Calculated properties

compound, symmetry, system, method, remark, result
Y5Ge3, P63/mcm, "Al_Ge, 1 of 12 replaced", LDA, -, N(E) within ~0.4 eV of EF 0.676 states/eV per atom
AgCsF3, I4/mcm, "O_F (5-fold site), x_O = 16.7%", r2SCAN, -, N(E) within ~0.4 eV of EF 0.613 states/eV per atom
CoFe4Ge2, R-3m, "neutral Ge_Fe (next to 1 Co, 9 Fe and 4 Ge), 28-site supercell", PBEsol, -, N(E) within ~0.4 eV of EF 0.667 states/eV per atom; spin polarization around the Fermi energy -1.08 %; total magnetic moment per cell 30.78 Bohr magnetons; largest local magnetic moment (spin contribution) 2.369 Bohr magnetons
MgLaNi2Ga2, P-3m1, "neutral Mg vacancy, 24-atom cell", r2SCAN, -, N(E) within ~0.4 eV of EF 0.613 states/eV per atom
Hf2Ge, I4/mcm, -, MS0, -, N(E) within ~0.4 eV of EF 0.429 states/eV per atom
AuCo4Nb, F-43m, -, HSE06, "doubtful: the run may have ended in a false, metastable or unconverged electronic or spin state", N(E) within ~0.4 eV of EF 0.587 states/eV per atom; spin polarization around the Fermi energy -52.78 %; largest local magnetic moment (spin contribution) 2.022 Bohr magnetons
Al6CuNi3Ru2, P4mm, "neutral Ni_Cu, 48-site supercell", r2SCAN, -, N(E) within ~0.4 eV of EF 0.421 states/eV per atom
W2Nb3TaC3, P3m1, "neutral Ta_W (site 1 of 2), 36-site supercell", HSE06, -, N(E) within ~0.4 eV of EF 0.298 states/eV per atom
WAlO4, Cmmm, -, LDA, -, N(E) within ~0.4 eV of EF 0.206 states/eV per atom
VCr4Te8, P-3m1, "Bi_Te (3-fold site), 1 of 16 replaced", MS-B86bl, -, N(E) within ~0.4 eV of EF 0.481 states/eV per atom; spin polarization around the Fermi energy 43.89 %; largest local magnetic moment (spin contribution) 3.463 Bohr magnetons
In3AgAu12, Amm2, "neutral Au_In (site 2 of 2), 32-site supercell", HSE12s, -, N(E) within ~0.4 eV of EF 0.249 states/eV per atom
Cu3AsSe4, I-42m, "Na substituting for Cu (site 2 of 2), 1 in 15", PBEsol, -, N(E) within ~0.4 eV of EF 0.410 states/eV per atom
GaNi14V, P4/mmm, "neutral Va_Ni (site 3 of 5), 32-site supercell", N12, -, N(E) within ~0.4 eV of EF 1.465 states/eV per atom; spin polarization around the Fermi energy -27.34 %; total magnetic moment per cell 7.505 Bohr magnetons; largest local magnetic moment (spin contribution) 0.564 Bohr magnetons
Pt5YAs, P4/mmm, "neutral Pt_As, 28-site supercell", r2SCAN, -, N(E) within ~0.4 eV of EF 0.380 states/eV per atom
SnIn3Cu4, Pmm2, "neutral Va_Sn, 32-site supercell", PBEsol, -, N(E) within ~0.4 eV of EF 0.326 states/eV per atom
L12 Ni3Ge, -, "Cu_Ge, 1 of 8 replaced", optB86b-vdW, -, N(E) within ~0.4 eV of EF 0.968 states/eV per atom; spin polarization around the Fermi energy -4.55 %; total magnetic moment per cell 0.979 Bohr magnetons; largest local magnetic moment (spin contribution) 0.047 Bohr magnetons